First-principles data

rVV10 run on RuPb3O6 (Cmc2_1, orthorhombic), neutral H_i defect, supercell size: 40 atoms finished: largest host-atom relaxation distance = 0.641 Å
DFT-r2SCAN run on ScCoP (Pnma, orthorhombic), neutral H_i defect, supercell size: 24 atoms finished: largest host-atom relaxation distance = 0.096 Å
DFT-r2SCAN run on InGa3N2As2 (Pm, monoclinic), neutral As_i defect, supercell size: 32 atoms finished: largest host-atom relaxation distance = 0.978 Å
DFT-r2SCAN run on Ga2Al6As5Sb3 (Cm, monoclinic), neutral As_i defect, supercell size: 48 atoms finished: largest host-atom relaxation distance = 1.256 Å
DFT-r2SCAN run on Tl2PbHfSe4 (C2/c, monoclinic), neutral Hf_i defect, supercell size: 32 atoms finished: largest host-atom relaxation distance = 1.474 Å
DFT-r2SCAN run on Ca5Ag3 (Fmmm, orthorhombic), neutral Ag_i defect, supercell size: 32 atoms finished: largest host-atom relaxation distance = 0.859 Å
DFT-r2SCAN run on Mg2CuAs2O8 (P-1, triclinic), neutral He_i defect, supercell size: 26 atoms finished: largest host-atom relaxation distance = 0.151 Å
DFT-r2SCAN run on HfSnO4 (P-42_1m, tetragonal), neutral H_i defect, supercell size: 24 atoms finished: largest host-atom relaxation distance = 0.333 Å
DFT-r2SCAN run on GeSi7 (P-4m2, tetragonal), neutral Ge_i defect, supercell size: 64 atoms finished: largest host-atom relaxation distance = 0.138 Å
DFT-r2SCAN run on Ca4Bi6O13 (Amm2, orthorhombic), neutral Li_i defect, supercell size: 46 atoms finished: largest host-atom relaxation distance = 0.409 Å
DFT-r2SCAN run on Ba4Zn4N (I4/mmm, tetragonal), neutral Zn_i defect, supercell size: 36 atoms finished: largest host-atom relaxation distance = 0.893 Å
DFT-r2SCAN run on Y6PdIn2 (P-62m, hexagonal), neutral B_i defect, supercell size: 27 atoms finished: largest host-atom relaxation distance = 0.727 Å
DFT-r2SCAN run on CsLiZrF6 (P312, trigonal), neutral O_i defect, supercell size: 27 atoms finished: largest host-atom relaxation distance = 1.372 Å
DFT-r2SCAN run on Al2NP (P-4m2, tetragonal), neutral P_i defect, supercell size: 32 atoms finished: largest host-atom relaxation distance = 0.980 Å
DFT-r2SCAN run on MgZr3 (Pmmn), neutral Mg interstitial, 32-atom cell finished: largest host-atom relaxation distance = 0.863 Å
DFT-r2SCAN run on AuBe5-type UNi5, neutral H_i defect, supercell size: 24 atoms finished: largest host-atom relaxation distance = 0.219 Å
DFT-r2SCAN run on Y4Ga3Al (Pmm2, orthorhombic), neutral Al_i defect, supercell size: 32 atoms (remark: doubtful: a label or description may not fit the structure that was computed) finished: largest host-atom relaxation distance = 2.735 Å
DFT-PBEsol run on Mg3Ga (P-6m2, hexagonal), neutral H_i defect, supercell size: 48 atoms finished: largest host-atom relaxation distance = 0.053 Å
DFT-r2SCAN run on Ru3Co3Ge2Si4 (Amm2, orthorhombic), neutral Co_Si defect (next to 4 Co, 2 Ge, 4 Ru and 4 Si), supercell size: 36 atoms finished: largest host-atom relaxation distance = 0.095 Å
DFT-r2SCAN run on Sc2HfRu3 (P4/mmm, tetragonal), neutral H_i defect, supercell size: 24 atoms finished: largest host-atom relaxation distance = 0.116 Å
DFT-r2SCAN run on Fr2CuF6 (Fm-3m, cubic), neutral F_i defect, supercell size: 36 atoms finished: largest host-atom relaxation distance = 0.045 Å
DFT-r2SCAN run on Ca2YAu3 (Cmmm, orthorhombic), neutral V_Ca defect, supercell size: 24 atoms finished: largest host-atom relaxation distance = 0.696 Å
DFT-r2SCAN run on SrLa4Te5 (I4/mmm), neutral Sr interstitial, 30-atom cell finished: largest host-atom relaxation distance = 0.412 Å
DFT-PBEsol run on UO2 (Fm-3m), neutral Cu interstitial, 24-atom cell finished: largest host-atom relaxation distance = 0.090 Å